Simulation summary

According to transition-state theory on optB88-vdW//r²SCAN+rVV10, the reaction Ru(Et-chd)* + H2 → RuH(Et-chd·H)* on amorphous Ta2O5 with 4.7 OH per nm², carrying the product of Ru(PhEt)(Et-chd) → RuC8H12* + C8H10* (and then C8H10 leaves to the gas) (1.27 nm² cell, gas at 10 Pa) (remark: not checked against measurements; a barrierless path may exist; a lower path may exist; includes a rearrangement of the surface; one patch of a glass that a learned potential made; the precursor's own reaction is doubtful; the slab has a lower form; with estimated vibrations) has a log10 of the rate constant from the adsorbed state in s⁻¹ at 250 °C of 5.7.
According to transition-state theory on rev-vdW-DF2//r²SCAN+rVV10, the reaction Ru(dmbd)(CO)2* + H2 → RuH(CO)2(dmbd·H)* on amorphous HfO2 (6.7 OH/nm²) after the reaction Ru(dmbd)(CO)3 → Ru(dmbd)(CO)2* + CO (1.19 nm² cell, gas at 10 Pa) (remark: not checked against measurements; one patch of a glass that a learned potential made; the precursor's own reaction is doubtful) has a log10 of the rate constant from the adsorbed state in s⁻¹ at 250 °C of -3.6.
At the transition-state theory on optB88-vdW//r²SCAN+rVV10 level, the reaction Hf(MeCp)2Me2 → Hf(MeCp)Me2* + MeCp* (Hf(MeCp)2Me2 = dimethylbis(methylcyclopentadienyl)hafnium) at a full inhibitor layer of butanethiol (bound by BuSH → C4H9S* + ½ H2; 6.1 per nm²) on clean tungsten (110) surface (1.48 nm² cell, gas at 10 Pa) (remark: not checked against measurements; a structure isn't fully relaxed; a surface atom is drawn up, over an unknown barrier; from a constrained structure, not a true saddle; its electronic state is in doubt; the inhibitors move aside, over an unknown barrier; the top may be a constrained point on the way into the layer; with estimated vibrations) shows a log10 of the rate constant from the adsorbed state in s⁻¹ at 250 °C of -78.4.
According to transition-state theory on rev-vdW-DF2//r²SCAN+rVV10, the reaction O-[C3H9Si]* + ZrCp(NMe2)3 → O-Zr(C5H5)(NMe2)2* + [C3H9Si]NMe2 (ZrCp(NMe2)3 = (cyclopentadienyl)tris(dimethylamido)zirconium) at a full inhibitor layer of (dimethylamino)trimethylsilane (bound by SiMe3(NMe2) + H* → SiC3H9* + C2H7N; 2.8 per nm²), less one molecule per cell, on amorphous SiO2 with 4.1×10¹⁴ OH/cm² (1.45 nm² cell, gas at 10 Pa) (remark: not checked against measurements; a higher saddle may lie on the way; from a constrained structure, not a true saddle; one patch of a glass that a learned potential made; the slab has a lower form; with estimated vibrations) has a log10 of the rate constant from the adsorbed state in s⁻¹ at 250 °C of -16.1.